Computed values

AgSrTe$_3$Y [#63], (001) surface, terminated by half a plane of SrAgTe over Te, from the bulk band edges | r2SCAN+rVV10 | E$_{vac}$ − E$_{VBM}$: 4.9 eV
D022 HfAl3 [I4/mmm], (001) surface, ending in HfAl over 2 Al and, on the other side, ending in 2 Al over HfAl | r²SCAN | average surface energy: 1.94 J m-2 | mean tensile surface stress averaged over in-plane directions: 0.7 N/m
B2AsP [P-4m2], interstitial P | r2SCAN with HSE06 band edges | emission FWHM at 300 K for hole capture in charge state -1: 0.31 eV
GaInO$_4$Zn [#10], $\mathrm{Pt_{i}}$ migration, ordered crystalline, q = +2 | r²SCAN | migration barrier height along [0 1 0]: 2.17 eV | E$_m$ in the (0 0 1) plane (upper bound): 2.42 eV | three-dimensional diffusion barrier (upper limit): 3.79 eV
CuO$_{12}$P$_3$Th$_2$ [#15], (100) surface, terminated by half a plane of O over P, from the bulk band edges | HSE | electron affinity χ: 1.7 eV
B13C2 [R-3m], (10-11) surface, ending in half a plane of B over C | r²SCAN | surface energy σ: 3.0 J m-2
MnSb$_2$Sr [#129], (100) surface, terminated by MnSb2Sr over MnSb2Sr | r2SCAN+rVV10 | site-projected magnetic moment of the outermost Mn atoms: 4.10 Bohr magnetons
AlN, complex formed by a substitutional boron impurity at the aluminum site and a substitutional sulfur impurity at the nitrogen site | r²SCAN | metastable (+1/0) thermodynamic transition level above the valence band edge: 4.50 eV | metastable (0/−1) thermodynamic transition level above the valence band edge: 4.58 eV
In$_9$Ni$_4$Pr$_{11}$ [#65], (110) surface, terminated by PrIn over PrIn and In | r²SCAN | work function Φ: 3.3 eV
AsS$_4$Sc$_5$ [#71], (105) surface, terminated by AsS4Sc5 over AsS4Sc5 | r²SCAN | average surface stress (f$_{xx}$ + f$_{yy}$)/2 (positive in tension): 1.8 N/m
Ba$_2$BiInS$_5$ [#36], substitutional fluorine impurity at the sulfur site, 4a site at x = 0, y = 0.5, z = 0.91, growth conditions giving the lowest defect formation energy | r2SCAN+rVV10 with HSE06 band edges | defect formation energy of the +1 charge state for E$_F$ at the valence band edge: -0.28 eV | defect formation energy of the -1 charge state for E$_F$ at the valence band edge: 3.32 eV
Sc5Se6 [C2/m], (001) surface, ending in half a plane of Sc over 3 Se | r²SCAN | average surface stress (f$_{xx}$ + f$_{yy}$)/2 (positive in tension): -0.5 N/m